{"compound": "LaAg2SbO2Se2", "space_group": "P4mm", "method": "SevenNet-0 (machine-learned potential)", "lowest zone-centre optic mode frequency (negative when imaginary) [cm-1]": -64.69}
{"compound": "K₂CdGeO₄", "space_group": "I4̄", "method": "r²SCAN", "lowest zone-centre optic mode frequency (negative when imaginary) [cm-1]": 78.85}
{"compound": "BaHfAs₂O₈", "space_group": "P3̄m1", "method": "CHGNet 0.3.0 (machine-learned potential)", "lowest zone-centre optic mode frequency (negative when imaginary) [cm-1]": 23.58}
{"compound": "TaNiGa2", "space_group": "P4/mmm", "method": "PET-OMat-S (machine-learned potential)", "lowest zone-centre optic mode frequency (negative when imaginary) [cm-1]": 73.12}
{"compound": "BaSrScSbO₆", "space_group": "R3", "method": "MACE-MPA-0 (machine-learned potential)", "lowest zone-centre optic mode frequency (negative when imaginary) [cm-1]": -32.35}
{"compound": "Pd5PbSb", "space_group": "P4/mmm", "method": "PET-OMAD-S (machine-learned potential)", "lowest zone-centre optic mode frequency (negative when imaginary) [cm-1]": 79.21}
{"compound": "Ru6CoRh", "space_group": "Pm-3", "method": "SevenNet-l3i5 (machine-learned potential)", "lowest zone-centre optic mode frequency (negative when imaginary) [cm-1]": -63.24}
{"compound": "Al₂Mo₅", "space_group": "C2/m", "method": "PET-OMAD-S (machine-learned potential)", "lowest zone-centre optic mode frequency (negative when imaginary) [cm-1]": 121.0}
{"compound": "UCd₂O₅", "space_group": "C2/c", "system": "+3% (001) biaxial strain, out-of-plane dimension fixed", "method": "GGA-PBEsol", "lowest zone-centre optic mode frequency (negative when imaginary) [cm-1]": 43.50, "relative permittivity ε_r (electronic contribution, averaged over directions)": 5.014, "static refractive index n(0) averaged over directions": 2.239}
{"compound": "Sc₆SiTe₄S", "space_group": "C2/m", "method": "GGA-PBEsol", "lowest zone-centre optic mode frequency (negative when imaginary) [cm-1]": 63.66}
{"compound": "Cu₂Zn₂F₇", "space_group": "C2/m", "method": "SevenNet-l3i5 (machine-learned potential)", "lowest zone-centre optic mode frequency (negative when imaginary) [cm-1]": 18.97}
{"compound": "Ta₈Ru₃Cd", "space_group": "P4/mmm", "method": "GGA-PBEsol", "lowest zone-centre optic mode frequency (negative when imaginary) [cm-1]": 42.63}
{"compound": "ScTa6Nb2", "space_group": "P-3m1", "method": "PET-OMat-S (machine-learned potential)", "lowest zone-centre optic mode frequency (negative when imaginary) [cm-1]": 59.78}
{"compound": "Ti₈LiPdZn₂", "space_group": "I4/mmm", "method": "PET-OMAD-S (machine-learned potential)", "lowest zone-centre optic mode frequency (negative when imaginary) [cm-1]": 93.45}
{"compound": "CuIn₅S₄Se₄", "space_group": "P4̄2m", "method": "SevenNet-0 (machine-learned potential)", "lowest zone-centre optic mode frequency (negative when imaginary) [cm-1]": 40.35}
{"compound": "Pd₂Cu₁₃", "space_group": "P1̄", "method": "MEAM (force field)", "lowest zone-centre optic mode frequency (negative when imaginary) [cm-1]": 105.6}
{"compound": "C₃H₅I₅NNb", "space_group": "Pna2₁", "method": "PET-MAD-S 1.6+D3(BJ) (machine-learned potential)", "lowest zone-centre optic mode frequency (negative when imaginary) [cm-1]": 11.32}
{"compound": "TaSiC₂", "space_group": "P4̄m2", "method": "PET-MAD-S 1.6 (machine-learned potential)", "lowest zone-centre optic mode frequency (negative when imaginary) [cm-1]": 242.7}
{"compound": "VMnIr2", "space_group": "P4/mmm", "method": "MACE-MPA-0 (machine-learned potential)", "lowest zone-centre optic mode frequency (negative when imaginary) [cm-1]": 88.87}
{"compound": "Ni₂AgAl₄", "space_group": "R3m", "method": "MACE-MPA-0 (machine-learned potential)", "lowest zone-centre optic mode frequency (negative when imaginary) [cm-1]": 48.63}
{"compound": "TaPd6Bi", "space_group": "P4/mmm", "method": "SevenNet-0 (machine-learned potential)", "lowest zone-centre optic mode frequency (negative when imaginary) [cm-1]": 43.43}
{"compound": "FeCo₂Rh", "space_group": "C2/m", "method": "GGA-PBEsol", "lowest zone-centre optic mode frequency (negative when imaginary) [cm-1]": 123.5}
{"compound": "Ta₈Pb", "space_group": "I4/mmm", "method": "PET-OMat-S (machine-learned potential)", "lowest zone-centre optic mode frequency (negative when imaginary) [cm-1]": 54.93}
{"compound": "Al₂NP", "space_group": "Pmma", "method": "rev-vdW-DF2", "lowest zone-centre optic mode frequency (negative when imaginary) [cm-1]": -347.6}
{"compound": "La₃Cu₂Sn₄", "space_group": "C2/m", "method": "GGA-PBEsol", "lowest zone-centre optic mode frequency (negative when imaginary) [cm-1]": 26.42}
{"compound": "Ti₂Mn₂Pt₂AlGe", "space_group": "P4̄m2", "method": "PET-OMat-S (machine-learned potential)", "lowest zone-centre optic mode frequency (negative when imaginary) [cm-1]": 93.68}
{"compound": "CuSi2", "space_group": "Fm-3m", "method": "GGA-PBEsol", "lowest zone-centre optic mode frequency (negative when imaginary) [cm-1]": 230.4}
{"compound": "NiCu₃Al", "space_group": "I4mm", "method": "EAM (force field)", "remark": "doubtful: it relaxed to a cell whose proportions differ from the given one's by over 8%", "lowest zone-centre optic mode frequency (negative when imaginary) [cm-1]": 124.4}
{"compound": "FePtP₆", "space_group": "C2/m", "method": "PET-OMat-S (machine-learned potential)", "lowest zone-centre optic mode frequency (negative when imaginary) [cm-1]": 139.9}
{"compound": "CrWO3", "space_group": "R-3c", "method": "PET-OMat-S (machine-learned potential)", "lowest zone-centre optic mode frequency (negative when imaginary) [cm-1]": -202.8}
{"compound": "C5H5N3O", "space_group": "P-1", "system": "at 6 GPa", "method": "r2SCAN+D3(BJ)", "lowest zone-centre optic mode frequency (negative when imaginary) [cm-1]": 66.70}
{"compound": "IrCo₂", "space_group": "Fd3̄m", "method": "MACE-MPA-0 (machine-learned potential)", "lowest zone-centre optic mode frequency (negative when imaginary) [cm-1]": 49.34}